Task: estimate the vdW-DF-cx result for the (010) surface of V5Cu (Cmmm) (18.0 Å film).
Answer: DOS near EF (about ±0.2 eV) 1.442 states/eV per atom